Calculated properties

Calculations on PdAu₂Zn₂ (#166) with HSE06 hybrid DFT yield a calculated band gap of 0.00 eV.
Calculations on HfW₅Ga₂ (#115) with DFT (PBEsol) yield a calculated band gap of 0.00 eV.
Calculations on AlSeCl (P3m1) with B3LYP yield a calculated band gap of 5.04 eV.
With SG4, we obtain for Cs₂Pb₂I₂Cl₃Br (#38) a calculated band gap of 1.60 eV.